With r2SCAN meta-GGA, we obtain for an O atom (bonded to 1 In, 1 Ga and 1 Zn; to 1 Ga and 2 Zn without the defect; 3.00 Å from the defect) at an O vacancy holding one H (charge +1; as H on metal; the missing O was bonded to 1 Ga and 2 Zn; nearest metals Zn at 1.9 Å, Zn at 2.1 Å, Ga at 2.1 Å, Zn at 2.8 Å and In at 3.3 Å) in glassy InGaZnO4 (remark: such values missed their lab check; a learned potential made the glass; includes a lasting rearrangement of the glass) a C_Q (e²qQ/h) of ¹⁷O of -3.59 MHz and a quadrupolar asymmetry of 0.86.